{"compound": "POF₃* on Ir(111)", "method": "r2SCAN+rVV10//rev-vdW-DF2", "remark": "the same calculation in rev-vdW-DF2 missed its lab check on binding energies", "ΔG of adsorption at 200 °C and a pressure of 10 Pa, harmonic adsorbate model [eV]": 0.64, "ΔG of adsorption at 300 °C and a pressure of 10 Pa, harmonic adsorbate model [eV]": 0.90, "ΔG of adsorption at 400 °C and a pressure of 10 Pa, harmonic adsorbate model [eV]": 1.16}
{"compound": "Al(N(CH3)2)2Cl adsorbed on Al/Ni-terminated NiAl(110)", "method": "rev-vdW-DF2", "remark": "this method missed its lab check on binding energies", "ΔG of adsorption at 200 °C and a pressure of 10 Pa, harmonic adsorbate model [eV]": -1.08, "ΔG of adsorption at 300 °C and a pressure of 10 Pa, harmonic adsorbate model [eV]": -0.77, "ΔG of adsorption at 400 °C and a pressure of 10 Pa, harmonic adsorbate model [eV]": -0.45}
{"compound": "HN(CH₃)₂ adspecies on the Si termination of TaSi₂(10-12)", "method": "RPBE//rev-vdW-DF2", "remark": "the same calculation in rev-vdW-DF2 missed its lab check on binding energies", "ΔG of adsorption at 200 °C and a pressure of 10 Pa, harmonic adsorbate model [eV]": 0.80, "ΔG of adsorption at 300 °C and a pressure of 10 Pa, harmonic adsorbate model [eV]": 1.04, "ΔG of adsorption at 400 °C and a pressure of 10 Pa, harmonic adsorbate model [eV]": 1.29}
{"compound": "WOF* on W(110)", "method": "RPBE//rev-vdW-DF2", "remark": "the same calculation in rev-vdW-DF2 missed its lab check on binding energies", "ΔG of adsorption at 200 °C and a pressure of 10 Pa, harmonic adsorbate model [eV]": -3.87, "ΔG of adsorption at 300 °C and a pressure of 10 Pa, harmonic adsorbate model [eV]": -3.58, "ΔG of adsorption at 400 °C and a pressure of 10 Pa, harmonic adsorbate model [eV]": -3.29}
{"compound": "CH₃F* on Mo(321)", "method": "optB88-vdW//rev-vdW-DF2", "remark": "the same calculation in rev-vdW-DF2 missed its lab check on binding energies", "ΔG of adsorption at 200 °C and a pressure of 10 Pa, harmonic adsorbate model [eV]": 0.51, "ΔG of adsorption at 300 °C and a pressure of 10 Pa, harmonic adsorbate model [eV]": 0.71, "ΔG of adsorption at 400 °C and a pressure of 10 Pa, harmonic adsorbate model [eV]": 0.91}
{"compound": "CH3NCH2 adsorbed on Al/Ir-terminated IrAl(110)", "method": "rev-vdW-DF2", "remark": "this method missed its lab check on binding energies", "ΔG of adsorption at 200 °C and a pressure of 10 Pa, harmonic adsorbate model [eV]": -0.25, "ΔG of adsorption at 300 °C and a pressure of 10 Pa, harmonic adsorbate model [eV]": 0.03, "ΔG of adsorption at 400 °C and a pressure of 10 Pa, harmonic adsorbate model [eV]": 0.31}
{"compound": "cyclo[CH2CH2CH2CHCH] adsorbed on Ni/Si-terminated NiSi(010) (axes b < a < c)", "method": "rev-vdW-DF2", "remark": "this method missed its lab check on binding energies", "ΔG of adsorption at 200 °C and a pressure of 10 Pa, harmonic adsorbate model [eV]": -0.56, "ΔG of adsorption at 300 °C and a pressure of 10 Pa, harmonic adsorbate model [eV]": -0.27, "ΔG of adsorption at 400 °C and a pressure of 10 Pa, harmonic adsorbate model [eV]": 0.01}
{"compound": "cyclo[C(CCH₂)CHCHCHCH]* on Ni-terminated δ-Ni₂Si(100) (b < a < c setting)", "method": "rev-vdW-DF2", "remark": "this method missed its lab check on binding energies", "ΔG of adsorption at 200 °C and a pressure of 10 Pa, harmonic adsorbate model [eV]": -1.52, "ΔG of adsorption at 300 °C and a pressure of 10 Pa, harmonic adsorbate model [eV]": -1.22, "ΔG of adsorption at 400 °C and a pressure of 10 Pa, harmonic adsorbate model [eV]": -0.92}
{"compound": "Al(CH3)3 adsorbed on Cu(111)", "method": "r2SCAN+rVV10//rev-vdW-DF2", "remark": "the same calculation in rev-vdW-DF2 missed its lab check on binding energies", "ΔG of adsorption at 200 °C and a pressure of 10 Pa, harmonic adsorbate model [eV]": 0.11, "ΔG of adsorption at 300 °C and a pressure of 10 Pa, harmonic adsorbate model [eV]": 0.36, "ΔG of adsorption at 400 °C and a pressure of 10 Pa, harmonic adsorbate model [eV]": 0.60}
{"compound": "Si₂H₆ on Si-terminated tetragonal WSi₂(112)", "method": "optB88-vdW//rev-vdW-DF2", "remark": "the same calculation in rev-vdW-DF2 missed its lab check on binding energies", "ΔG of adsorption at 200 °C and a pressure of 10 Pa, harmonic adsorbate model [eV]": 0.62, "ΔG of adsorption at 300 °C and a pressure of 10 Pa, harmonic adsorbate model [eV]": 0.84, "ΔG of adsorption at 400 °C and a pressure of 10 Pa, harmonic adsorbate model [eV]": 1.05}
{"compound": "CH₂CHCHO* on Rh(111)", "method": "RPBE//rev-vdW-DF2", "remark": "the same calculation in rev-vdW-DF2 missed its lab check on binding energies", "ΔG of adsorption at 200 °C and a pressure of 10 Pa, harmonic adsorbate model [eV]": 0.66, "ΔG of adsorption at 300 °C and a pressure of 10 Pa, harmonic adsorbate model [eV]": 0.96, "ΔG of adsorption at 400 °C and a pressure of 10 Pa, harmonic adsorbate model [eV]": 1.25}
{"compound": "cyclo[CH2CH2CH2CH2CHCH] adsorbed on Ru/Si-terminated CsCl-type RuSi(110)", "method": "rev-vdW-DF2", "remark": "this method missed its lab check on binding energies", "ΔG of adsorption at 200 °C and a pressure of 10 Pa, harmonic adsorbate model [eV]": 0.37, "ΔG of adsorption at 300 °C and a pressure of 10 Pa, harmonic adsorbate model [eV]": 0.63, "ΔG of adsorption at 400 °C and a pressure of 10 Pa, harmonic adsorbate model [eV]": 0.89}